DFT results

Q: What does PBEsol give for MnPbAg$_{2}$Cl$_{6}$ [R$\bar{3}$]?
A: The elastic constant C$_{44}$ is 9.10 GPa, the maximum spin magnetic moment on a single atom is 4.417 μB, the Poisson's ratio (Voigt–Reuss–Hill average) is 0.381, the polycrystalline P-wave velocity is 3.097 km/s, the polycrystalline shear wave velocity is 1.360 km/s and the Θ$_{D}$ (elastic) is 156.3 K.

Q: What does HSE06 give for ordered Cs$_{0.5}$K$_{0.5}$LiCdO$_{2}$ [Cm]?
A: The formation energy per atom is -1.3 eV/atom.

Q: What does MACE-MPA-0 (machine-learned potential) give for As substituting for S (next to 3 W) in W3VS6Se2 [Imm2] (1 in 12) (remark: doubtful: it includes the strain energy of another functional's geometry)?
A: The energy of substitution is 1.5 eV.

Task: estimate the r²SCAN+rVV10 result for Au-site Cd in AuSb$_{2}$S$_{2}$ [P$\bar{1}$] (1-in-6 replacement).
Answer: energy of substitution 0.3 eV

Task: estimate the rVV10 result for a neutral Ta interstitial in Ni$_{5}$Ta$_{2}$ [C2/c] (supercell of 28 atoms, under nickel-rich conditions) (remark: doubtful: it includes the strain energy of another functional's geometry).
Answer: formation energy E$_{f}$ 7.6 eV

Task: estimate the N12-SX result for the (010) surface plane of Zn$_{2}$SnCs$_{2}$Te$_{4}$ [C2/m] (9.0 Å thin film).
Answer: calculated E$_{gap}$ 1.7 eV

Q: What does PBEsol give for Cu-site Pd (site 1 of 7) in Cu$_{7}$Ni$_{5}$ [P3m1] (Pd doping level: 4.76%) (remark: doubtful)?
A: The spin polarization near E$_{F}$ is -37.69 % and the net spin magnetic moment per cell is 6.377 μB.

Task: estimate the optB88-vdW result for the (100) surface plane of In$_{2}$PtRhBa [P4/nmm] (7.0 Å thin film) (remark: doubtful: it includes the strain energy of another functional's geometry).
Answer: specific surface energy 1.0 J m-2

Q: What does WC give for BiSr$_{2}$CsO$_{5}$ [Immm]?
A: The calculated E$_{gap}$ is 0.9 eV.

Task: estimate the HSEsol result for the (010) surface of Hf5TaC6 [C2/m] (14.6 Å film).
Answer: E$_{vac}$ − E$_{F}$ 3.3 eV

Task: estimate the r²SCAN+D3(BJ) result for RuLi$_{3}$O$_{4}$ [P2/c].
Answer: maximum spin magnetic moment on a single atom 1.627 μB

Q: What does HSE06 give for a neutral vanadium monovacancy in V$_{3}$TaTi$_{4}$C$_{4}$ [R3m] (24-atom host supercell)?
A: The density of states within about 0.4 eV of the Fermi energy is 0.458 states/eV per atom.

Task: estimate the PBEsol result for a (001)-oriented slab of Mo$_{2}$V$_{6}$Nb (thickness ≈ 9 Å, indices referred to the ordered cell, Ti substituted for the outermost V).
Answer: mean nearest-neighbour distance 2.573 Å, vertical distance between the top and bottom atoms 7.648 Å and minimum distance d$_{min}$ from a substitution site to any atom in the rest of the slab 2.550 Å

Q: What does r²SCAN+D3(BJ) give for a neutral Te vacancy (site 3 of 6) in HfZrPtTe6 [P3m1] (36-atom cell) (remark: doubtful: the average over energy may be far from the value at the Fermi level itself, and can even change the other way)?
A: The density of states within about 0.4 eV of the Fermi energy is 0.320 states/eV per atom.

Task: estimate the r2SCAN result for Br-site Se (site 4 of 5) in NiY$_{6}$Br$_{10}$ [P$\bar{1}$] (1-in-20 replacement).
Answer: net spin magnetic moment per cell 1 μB and maximum spin magnetic moment on a single atom 0.076 μB

Task: estimate the r2SCAN result for MoNbCr$_{2}$N$_{4}$ [P3m1].
Answer: volume 9 Å3/atom